{"compound": "amorphous Si3N4 surface with 4.3 NH2 nm⁻² and 4.3 NH nm⁻²", "system": "reaction MoCl5 → MoCl5* (in which the surface's Si-N bond parts), 1.16 nm² cell, gas at 10 Pa", "method": "transition-state theory on optB88-vdW//r2SCAN+rVV10", "remark": "r2SCAN+rVV10 missed its lab check on sticking probabilities; includes a surface proton's move; its edge-sharing tetrahedra may be unusually reactive; one patch of a glass that a learned potential made; the product can fall back, so it assumes a further step that takes 1 s; the slab has a lower form; with estimated vibrations", "log10 of the net rate per site in s⁻¹ at 150 °C, ignoring competing reactions": -8.6, "log10 of the net rate per site in s⁻¹ at 250 °C, ignoring competing reactions": -6.9, "log10 of the net rate per site in s⁻¹ at 350 °C, ignoring competing reactions": -5.8, "log10 of the net rate per site in s⁻¹ at 450 °C, ignoring competing reactions": -5.0}
{"compound": "methylated amorphous SiO2 (a model of SiOCH), with 2.8 Si-CH3 and 1.4 OH per nm²", "system": "reaction ethanedithiol → C2H5S2* + H* (by S-H scission, opening one of the surface's Si-O bonds; ethanedithiol = 1,2-ethanedithiol), 1.45 nm² cell, gas at 10 Pa", "method": "transition-state theory on optB88-vdW//r2SCAN+rVV10", "remark": "r2SCAN+rVV10 missed its lab check on sticking probabilities; one patch of a glass that a learned potential made; the product can fall back, so it assumes a further step that takes 1 s; the slab may have a lower form", "log10 of the net rate per site in s⁻¹ at 150 °C, ignoring competing reactions": -10.2, "log10 of the net rate per site in s⁻¹ at 250 °C, ignoring competing reactions": -10.9, "log10 of the net rate per site in s⁻¹ at 350 °C, ignoring competing reactions": -11.3, "log10 of the net rate per site in s⁻¹ at 450 °C, ignoring competing reactions": -11.5}
{"compound": "a-HfO2 with a surface OH coverage of 6.7 per nm²", "system": "reaction C4H12NSi* + H2O → C4H13NOSi + H* at a full inhibitor layer of bis(dimethylamino)dimethylsilane (bound by SiMe2(NMe2)2 + H* → SiC4H12N* + C2H7N; 1.7 per nm²), 1.19 nm² cell, gas at 10 Pa", "method": "transition-state theory on ωB97M-V//r2SCAN+rVV10", "remark": "r2SCAN+rVV10 missed its lab check on layers' densities and losses; one patch of a glass that a learned potential made; the saddle covers only part of the step; with estimated vibrations", "log10 of the net rate per site in s⁻¹ at 150 °C, ignoring competing reactions": -9.8, "log10 of the net rate per site in s⁻¹ at 250 °C, ignoring competing reactions": -7.8, "log10 of the net rate per site in s⁻¹ at 350 °C, ignoring competing reactions": -6.4, "log10 of the net rate per site in s⁻¹ at 450 °C, ignoring competing reactions": -5.4}
{"compound": "bare W(110)", "system": "reaction MoO2Cl2 → MoO2Cl2* (between the inhibitors) at a full inhibitor layer of pyridine (bound by pyridine → C5H4N* + ½ H2; 4.7 per nm²), less one molecule per cell,, 1.48 nm² cell, gas at 10 Pa", "method": "transition-state theory on rev-vdW-DF2//r2SCAN+rVV10", "remark": "not checked against measurements; from a constrained structure, not a true saddle; the inhibitors move aside, over an unknown barrier; the top may be a constrained point on the way into the layer; with estimated vibrations", "log10 of the net rate per site in s⁻¹ at 250 °C, ignoring competing reactions": 1.3, "log10 of the net rate per site in s⁻¹ at 400 °C, ignoring competing reactions": 3.8, "log10 of the net rate per site in s⁻¹ at 550 °C, ignoring competing reactions": 4.0}
{"compound": "clean Ru(0001)", "system": "reaction Ru(dmpd)2 → C14H21Ru* + H* (by C-H scission; Ru(dmpd)2 = bis(2,4-dimethylpentadienyl)ruthenium) at a full inhibitor layer of acetylacetone (enol) (bound by Hacac → C5H7O2* + ½ H2; 2.5 per nm²), 1.57 nm² cell, gas at 10 Pa", "method": "transition-state theory on optB88-vdW//r2SCAN+rVV10", "remark": "not checked against measurements; an unconfirmed saddle; assumes that the H is carried off; the inhibitors move aside, over an unknown barrier; with estimated vibrations", "log10 of the net rate per site in s⁻¹ at 150 °C, ignoring competing reactions": -2.6, "log10 of the net rate per site in s⁻¹ at 250 °C, ignoring competing reactions": -2.6, "log10 of the net rate per site in s⁻¹ at 350 °C, ignoring competing reactions": -2.6}
{"compound": "bare TiN(100)", "system": "reaction RuO4 → RuO3* + O* at a full inhibitor layer of benzotriazole (bound by benzotriazole → C6H4N3* + ½ H2; 5.0 per nm²), 1.78 nm² cell, gas at 10 Pa", "method": "transition-state theory on r2SCAN+rVV10", "remark": "not checked against measurements; from a constrained structure, not a true saddle; the adsorbed precursor is ionized, so this holds only at about one per cell; the final products' energy is unknown; the top may be a constrained point on the way into the layer; with estimated vibrations", "log10 of the net rate per site in s⁻¹ at 150 °C, ignoring competing reactions": -24.9, "log10 of the net rate per site in s⁻¹ at 250 °C, ignoring competing reactions": -20.0, "log10 of the net rate per site in s⁻¹ at 350 °C, ignoring competing reactions": -16.7}